First-principles data

At the r²SCAN-D4//rev-vdW-DF2 level, solid Sr(C5Me5)2(thf)2 (molecular solid, C2/c, 4 f.u. per primitive cell) (remark: the same calculation in rev-vdW-DF2 missed its lab check on differences between like compounds) shows an enthalpy of sublimation at 298 K of 156.8 kJ/mol.